According to r2SCAN meta-GGA, monoclinic RhTeS2 (C2/m, no. 12) (biaxial ε∥ = +2.4%, (001) plane) has a longest Rh bond length in the first coordination shell of 2.400 Å and an out-of-plane strain normal to (001) of -1.116 %.
According to rVV10, triclinic RhO2F6 (P-1, no. 2) (external pressure of 2 GPa) has a longest Rh bond length in the first coordination shell of 1.889 Å and a relative volume variation of -8.764 %.